Compound & Space group & System & lab value & Theory & Remark & Result \\
\hline
CaPtO3 & Cmcm & - & - & PBE0 & - & calculated least direct gap 4.03 eV; density 8.29 g/cm³; energy above competing phases 11 meV/atom \\
Sc2Te3 & #167 & - & - & r2SCAN & - & bulk modulus 52 GPa \\
Tm4ZrN5 & #12 & - & - & r2SCAN & - & density 10.51 g/cm³; energy above competing phases -2 meV/atom; states at Fermi level 0.13 per eV per atom \\
double perovskite Sr2YTaO6 & - & - & - & r²SCAN+rVV10 & - & density 6.43 g/cm³; energy above competing phases -49 meV/atom; cohesive energy 6.90 eV/atom \\
La2Zn2O5 & #62 & - & - & HSE06 & - & electronic permittivity 4.09; lowest optical vibration at Γ 45 cm⁻¹; highest vibration at Γ, with the longitudinal shift 601 cm⁻¹ \\
NaGd2Te3 & Immm & (010) surface & - & r2SCAN & - & surface energy 0.3 J/m² \\
B1 MgSe & - & - & formation enthalpy -272 kJ/mol (NaCl type (B1), 298 K) & HSEsol & - & formation energy -1.4 eV per atom \\
BaSn2 & #164 & (11-22) surface plane & - & r2SCAN & - & work function 3.3 eV \\
Ti4CN & #14 & - & - & phonons alone in r²SCAN, at 300 K & - & mean free path of electrons at 300 K 5.0 nm; phonon-limited resistivity at 300 K 29.86 μΩ cm \\
ScZrN2 & #123 & - & - & r²SCAN with the coupling to phonons & - & Sommerfeld coefficient γ in r2SCAN, with any correction for spin-orbit coupling 2.85 mJ/(mol K²) \\
W2CoB2 & #71 & - & - & r2SCAN & - & bulk modulus 359 GPa \\
tau-MnAl & P4/mmm & - & - & r²SCAN, for the best-conducting or the mean polarisation & above a zero of ε1 at 2.16 eV that is too damped to count & energy of the lowest plasmon for the best-conducting or the mean polarisation 17.48 eV \\
ordered GaSb0.25As0.75 & #215 & - & - & r²SCAN+rVV10 & - & formation energy -0.3 eV per atom \\
Lu4Zr3O12 & #2 & - & - & r2SCAN & - & lattice thermal conductivity in r2SCAN at 300 K in the best direction 5.63 W/(m K) \\
Fe3GaAl & #166 & - & - & r2SCAN & - & largest atomic moment 2.38 μB; magnetisation 1.10 T; size of the spin polarisation at Fermi level 22 %; lead of parallel spins over the best other order 8 meV per magnetic atom \\
LaMgCu & P-62m & - & - & r2SCAN & - & net magnetic moment 0.0 μB per atom \\
PdCd & #123 & - & - & r2SCAN & - & shear modulus 46 GPa; Young's modulus 124 GPa \\
ordered Ti2Ga0.5Al2.5 & #83 & - & - & r2SCAN & - & formation energy -0.5 eV per atom \\
Sc4AsS3 & #166 & - & - & r2SCAN & - & formation energy -2.0 eV per atom \\
Ir3Sn7 & Im-3m & - & - & PBEsol & - & formation energy -0.3 eV per atom \\
TlSn4Se8 & #166 & - & - & the bands' velocities (r²SCAN, with PBEsol's spin-orbit correction) & - & plasma energy in r2SCAN 2.16 eV \\
Y3AlO & #221 & element: O, hole: whole & - & r²SCAN, with a whole hole & - & first inflection of the O K edge with a whole hole 531.6 eV; first peak of the O K edge with a whole hole 532.17 eV; cross-section at the first peak of the O K edge with a whole hole 0.912 Mb; tallest peak of the O K edge with a whole hole 536.4 eV \\
MgCdGe2P4 & #82 & (102) surface plane & - & r2SCAN & - & surface energy 0.8 J/m² \\
Ta3In & #123 & - & - & optB86b-vdW & - & calculated band gap 0.0 eV \\
zircon-type GdVO4 & - & - & - & HSE06 & - & calculated least direct gap 4.52 eV \\
Mg3VO4 & #13 & - & - & r²SCAN+U & - & largest atomic moment 2.20 μB; magnetisation 0.00 T; lead of parallel spins over the best other order -144 meV per magnetic atom \\
BaRhBi & C2/m & gap: HSE06, wavelength: 193, period: 40, width: 12, height: 150 & - & Meep, on r²SCAN & - & wire-grid extinction ratio at 193 nm 30.3 dB; wire-grid transmittance at 193 nm 49 % \\
TlGaTe2 & #140 & temperature: 300 & thermal conductivity 0.5 W/(m K) (TlSe type) & PBEsol & - & lattice thermal conductivity along c at 300 K by the Boltzmann equation in PBEsol 1.04 W/(m K) \\
Zr3Ag & #221 & - & - & r2SCAN & - & calculated band gap 0.0 eV \\
SmCuSb2 & #129 & (201) surface plane & - & r2SCAN & - & work function 4.2 eV \\
Tm5Pt2 & #15 & - & - & r²SCAN+rVV10 & - & formation energy -0.9 eV per atom \\
Ba3Fe3NbSi2O14 & P321 & - & - & r²SCAN+U & - & shear modulus 39 GPa; Young's modulus 103 GPa \\